Calculated properties

- Cd3SeTe2 in Imm2, +0.75% biaxial strain in the (010) plane: DFT-PBEsol effective mass of electrons 0.05 m0
- fluorite CeO₂, +2% biaxial strain in the (111) plane, other dimensions held: MS2 (remark: doubtful) effective mass of electrons 3.72 m0
- tungsten molybdenum oxide (W₂MoO₉) in Cmmm, at 10 GPa: DFT-PBE (remark: doubtful) effective mass of electrons 0.23 m0
- sodium thallium oxide (NaTlO) in Pnma, at 8 GPa: DFT-PBE effective mass of electrons 0.24 m0
- Sc3In2Al3N8 in Cm: SCAN (remark: doubtful) effective mass of electrons 1.33 m0
- hexagonal K₃Sb: DFT-PBE effective mass of electrons 0.11 m0
- ScYO3 in R32: DFT-PBEsol effective mass of electrons 2.14 m0
- sodium gallium telluride (NaGaTe₂) in I4/mcm, at 1 GPa: DFT-PBE (remark: doubtful: the gap is so narrow that the bands may be inverted) effective mass of electrons 0.21 m0
- Al₂As₅B₂Ga in Imm2, -1% uniaxial strain along [100]: mBJ effective mass of electrons 0.38 m0
- alpha-V2O5 in Pmmn, +0.5% biaxial strain in the (100) plane: DFT-PBE effective mass of electrons 3.11 m0
- MoO₆Te in P4/mbm, at 20 GPa: DFT-r2SCAN (remark: doubtful) effective mass of electrons 0.18 m0
- AsO₄P in Pnma, -1.6% biaxial strain in the (001) plane: PBE+rVV10L effective mass of electrons 1.14 m0
- Ga4PAs3 in Pmm2: DFT-PBEsol effective mass of electrons 0.05 m0; vs experiment: GaP0.25As0.75 (alloy, F-43m): electron mass 0.15 m_e (5.7e+18 carriers per cm³, 300 K, n-type, reflectivity and Faraday rotation)
- Al5GaN6 in P31m: DFT (LDA) effective mass of electrons 0.32 m0
- O₆Pb₃Se in Cmcm, on the lattice of Pb3SO6: r2SCAN+rVV10 effective mass of electrons 0.49 m0
- Pb2SeTe in R-3m: DFT-PBE effective mass of electrons 0.13 m0
- Pb₆S₃SeTe₂ in P3m1: DFT-PBEsol effective mass of electrons 0.25 m0
- indium gallium aluminum nitride (In₂GaAlN₄) in Cm, +2.25% uniaxial strain along [100]: DFT-PBE effective mass of electrons 0.10 m0
- aluminum gallium nitride (AlGa₃N₄) in P3m1, -2.25% uniaxial strain along [11-20]: DFT-r2SCAN effective mass of electrons 0.22 m0
- Br₃Cl₃Cs₂Pb₂ in P4̄m2: PBE+SOC effective mass of electrons 0.12 m0
- indium aluminum phosphide (InAlP₂) in P3m1: DFT-PBEsol effective mass of electrons 0.39 m0
- strontium yttrium tantalum fluoride (Sr₂YTaF₁₂) in C222: DFT (LDA) (remark: doubtful) effective mass of electrons 6.51 m0
- B₂In₃N₆Sc in Cm: DFT-PBEsol effective mass of electrons 0.19 m0
- rutile O₂Sn in P4₂/mnm, at 12 GPa: DFT-PBEsol effective mass of electrons 0.21 m0; vs experiment: O2Sn (P42/mnm) at ambient pressure: electron mass 0.3 m_e (density-of-states)